Simulation summary

We ran HSE06 on Li2Fe(HPO4)(PO4) (space group P2_1, No. 4) and found that its calculated band gap is 3.91 eV.
When cesium lithium silver fluoride (Cs2LiAgF6) (space group P-3m1, No. 164) is calculated with HSE06, the calculated band gap is 2.98 eV.
We ran GW (G0W0 from r2SCAN) on ScOF (space group P2_1/c, No. 14) and found that its calculated band gap is 7.78 eV.
When C14H26N4O8S (space group P1, No. 1) is calculated with HSE06, the calculated band gap is 6.24 eV.
We ran HSE06 on rubidium lanthanum vanadium sulfide (RbLaVS4) (space group P-1, No. 2) and found that its calculated band gap is 1.77 eV.
When potassium manganese plutonium sulfide (KMnPuS3) (space group Cmcm, No. 63) is calculated with r2SCAN+rVV10, the calculated band gap is 0.74 eV.
When Sr2MnCl6 (space group P21/c) is calculated with HSE06, the calculated band gap is 5.21 eV.
We ran HSE06 on niobium sulfide (NbS2) (space group P6_3mc, No. 186) and found that its calculated band gap is 0.00 eV. As measured, NbS2 (phase not stated) has a band gap of 0 eV (a metal, no gap).
We ran HSE06 on C26H16CuN4O4 (space group P-1) and found that its calculated band gap is 3.36 eV.
We ran r2SCAN on intermetallic Ni12ZnSn3 (space group P4/mmm, No. 123) and found that its calculated band gap is 0.00 eV.
We ran HSE06 on rubidium cadmium gold sulfide (RbCdAuS2) (space group P2/c, No. 13) and found that its calculated band gap is 2.96 eV. Experimentally, RbCdAuS2 (orthorhombic) has a band gap of 2.81 eV.
When zirconium palladium silicide (ZrPdSi) (space group P2_1/m, No. 11) is calculated with HSE06, the calculated band gap is 0.00 eV.